Simulation summary

Calculations on tetragonal Y2PbS (#141) with DFT-r2SCAN yield a mass per unit volume of 6.55 g/cm³, a decomposition energy ΔEd (compound minus competing phases) of 78 meV atom⁻¹, a cohesive energy per atom of 4.95 eV atom⁻¹ and a DOS at the Fermi level of 0.17 per eV per atom.